First-principles data

* Y$_{2}$GeSiO$_{7}$ (Cm), +2% [001] uniaxial strain: DFT (PBE) calculated band-gap energy 4.56 eV
* LaCo$_{2}$As$_{2}$ (I4/mmm), under biaxial strain of +3% in the (001) plane, other dimensions fixed: SevenNet-0 (machine-learned potential) total energy per atom referenced to zero strain 23.09 meV atom⁻¹, average in-plane stress (tensile positive) 6.610 GPa
* CoAuSi$_{2}$ (Pmn2$_{1}$): DFT (PBE) a 3.524 angstrom, unit-cell parameter b 5.475 angstrom, c-axis length 5.930 angstrom, calculated density 9.058 g/cm³, average nearest-neighbor distance ⟨d$_{NN}$⟩ 2.355 angstrom
* B6P5N (Cm), +3% shear strain between [100] and [010]: r2SCAN+rVV10 directionally averaged hole effective mass (harmonic mean) 0.302 m_0